Calculations on an O atom (bonded to 4 In at 2.15 to 2.29 Å) in amorphous In-Ga oxide (In:Ga = 3:1) (defect-free, quenched sample 6) with HSE06 on r2SCAN geometries (remark: such values missed their lab check; a learned potential made the glass) yield an electric quadrupole coupling constant C_Q of the O-17 nucleus of 2.61 MHz.

Calculations on a silicon vacancy near the interface between SiO2 and Si0.75Ge0.25(110) strained to the Si lattice (distance into Si0.75Ge0.25 from interface 1: 4.7 Å, first coordination shell of 1 Ge and 3 Si) with DFT-HSE06 (remark: one site in one model) yield a total spin moment in charge state 0 of 0.00 μB and a shortest Si-Ge distance across the vacancy in charge state 0 of 2.80 Å.

Calculations on one H2 molecule in LaAlO3 in non-crystalline form (at the minimum-energy site of one simulation cell, centre 2.44 Å from the closest atom of the guest-free glass, closest contact H···O = 2.28 Å) with PBE0-D3(BJ) on r2SCAN+rVV10 geometries (remark: not checked against measurements; a learned potential made the glass; a structure isn't fully relaxed) yield a solution energy (relative to the free gas, negative if bound) of -0.08 eV.

With LAK on r2SCAN geometries, we obtain for an In atom (bonded to 5 O; 3.12 Å from the defect) at an O vacancy with one H 4.1 Å away (charge -1; as H on metal; the missing O was bonded to 2 In and 2 Zn; the metals nearest to the vacant site are Zn at 1.6 Å, In at 1.8 Å, In at 2.5 Å, In at 3.1 Å and Zn at 3.3 Å) in amorphous In-Zn oxide (In:Zn = 1:1) (remark: such values missed their lab check, which had only other elements; a learned potential made the glass; metals trap two of the electrons, and in HSE06 such forms are almost never as stable as charge +1) a ¹¹⁵In nuclear quadrupole coupling constant (C_Q) of 244 MHz.

Calculations on a Ga atom (bonded to 4 O at 1.82 to 1.85 Å) in amorphous In-Ga-O with In:Ga = 1:5 (pristine, quenched model 8) with DFT-r2SCAN (remark: such values missed their lab check; a learned potential made the glass) yield a ⁷¹Ga C_Q of -10.6 MHz and an EFG tensor asymmetry of 0.15.

Calculations on atomic S on the Si-terminated C49-TiSi2(021) surface (axes a < c < b, 1.2 S atoms/nm², most stable site) with rev-vdW-DF2 (remark: this method missed its lab check on pure metals; the real surface would probably be partly covered by its own adatoms) yield an E_ads(S) vs. H2S(g) − H2(g) (exothermic if < 0) of -2.00 eV.

With PBEsol on HSE06 geometries, we obtain for the (Ba_Hf–W_Hf) defect complex in monoclinic HfO2 (charge +1, spin 1/2, about C1 symmetry, nucleus: Hf with 8 O at 2.02 to 2.88 Å, 2.17 Å from the atom with the most spin) (remark: a lower, rearranged state exists) a ∫(ρ↑ − ρ↓) dV over the atom's Voronoi cell of -0.006 electrons.

With r2SCAN ΔSCF on r2SCAN+rVV10 geometries, we obtain for a surface Al atom (bonded to 3 N, and to N of the adsorbate; level with the adsorbate-free surface's top heavy atom) beside reacted SiMe3(NHSiMe3) (split into C5H16NSi2 (on Al and N) and CH3 (on Al)) on pristine AlN(10-10) (at a coverage of 0.59/nm²) (remark: its lab check passed, but had no case like this; other products may be lower) an Al 2p3/2 CLS relative to the substrate component of 0.30 eV, an initial-state contribution to the Al 2p3/2 core-level shift relative to the substrate peak of 0.19 eV and a screening component of the substrate-referenced aluminum 2p3/2 binding-energy shift of 0.11 eV.